Computed values

Compound; Space group; Theory; net spin moment [Bohr magnetons per atom]
Li₃Mn₃Sn₂; #164; DFT-r2SCAN; 0.00